Simulation summary

| compound | symmetry | system | experimental value | method | remark | result |
|---|---|---|---|---|---|---|
| BaSrTi$_2$O$_6$ (BST 50/50) | P4/mmm | under biaxial strain of -1% in the (110) plane | - | GGA-PBE | - | strain normal to the (110) plane 0.590 % |
| scheelite-type PbWO4 | I41/a | - | formation enthalpy -1121 kJ/mol (298 K) | r2SCAN+rVV10 | - | formation energy -2.1 eV/atom |
| Pd$_3$Fe | C2/m | - | Pd3Fe (Cu3Au type, Pm-3m): saturation moment per atom 1.09 μB (0 K, ordered state) | WC | - | net magnetic moment 1.0 μB/atom |
| KNaH4N2 | Pm | at 3 GPa | - | mBJ | doubtful | hole mass (harmonic mean over directions) 2.117 m_e |
| TiNb$_2$Mo$_3$Co$_7$ | R3m | - | - | MACE-MPA-0 (machine-learned potential) | without LO-TO splitting | highest zone-center phonon frequency 277 cm-1 |
| CuAu-ordered InGaSb$_2$ | - | under biaxial strain of -3% in the (110) plane | - | PET-MAD-S 1.6 (machine-learned potential) | - | energy relative to the unstrained cell 12.54 meV/atom; mean in-plane stress, positive in tension -2.150 GPa |
| MgO (magnesium monoxide) | Fm-3m | under uniaxial strain of -2.4% in the [111] direction | unstrained MgO (Fm-3m): electronic permittivity 3 (from n squared), refractive index 1.66 (at 4300 nm, 298 K) | DFT-LDA | - | lowest optical phonon at the zone centre (negative if imaginary) 426.3 cm⁻¹; mean electronic relative permittivity 3.083; long-wavelength refractive index (mean over directions) 1.756; birefringence (extraordinary less ordinary index) -0.011 |
| Na3Ag3O2I2 | P-4m2 | -1% biaxial strain in the (001) plane | - | MACE-MPA-0 (machine-learned potential) | - | volume 20 Å³/atom |
| AuAlSSe | P3m1 | - | - | PBE+D3(BJ) | - | volume 23 Å³/atom |
| Sr2HfPbO6 | P4/mmm | on the lattice of Sr2HfTiO6 | - | DFT-LDA | - | calculated band gap 1.5 eV |
| K$_4$CdP$_2$ | R-3m | at the lattice parameters of K$_4$ZnP$_2$ | - | HSE06@PBE | - | calculated band gap 1.6 eV |
| V$_2$MoReS$_8$ | - | isolated sheet, +1.5% in-plane uniaxial strain perpendicular to the shortest lattice vector | - | GGA-PBEsol | - | calculated band gap 0.0 eV |
| GaAl5P6 | Cm | +1% biaxial strain in the (100) plane | - | GGA-PBEsol | - | volume 21 Å³/atom |
| ZrWTe8 | P422 | on the lattice of TiWTe8 | - | GGA-PBEsol | - | density of states within about 0.2 eV of the Fermi level 0.275 states/eV per atom |
| SrTi$_2$SnS$_6$ | P4/mmm | under 2 GPa | - | MACE-MPA-0 (machine-learned potential) | - | volume 21 Å³/atom |
| GaAlNP | P3m1 | +2.4% uniaxial deformation along [11-20], cell otherwise fixed | - | GGA-PBEsol | - | energy relative to the unstrained cell 4.365 meV/atom; uniaxial stress, positive in tension 3.667 GPa |